Compound; System; Method; Remark; Lower limit of log10 of the uptake-rate ratio Ru(0001)/SiOCH at 150 °C; Upper bound on log10 of the uptake-rate ratio, Ru(0001) to SiOCH, at 150 °C
Ru(0001) (bare) versus SiOCH, represented by methylated amorphous SiO₂ with 2.8 Si–CH₃ and 1.4 OH per nm²; "initial uptake of bis(ethylcyclopentadienyl)ruthenium after the inhibitor acetylacetone (enol) (100 Pa; a full layer wherever it stays), under 10 Pa of precursor"; transition-state theory on rev-vdW-DF2//r²SCAN+rVV10 (no better than guessing on published processes); "this method missed its lab check on sticking probabilities; first steps on ideal surfaces, not a film's selectivity; one patch of a glass that a learned potential made; the limits are for a further step that takes 1 s or no time; the slab may have a lower form; this approach missed its lab check on selectivity; uptake on Ru(0001) is rough; uptake on SiOCH may be too high"; 13.7; 16.7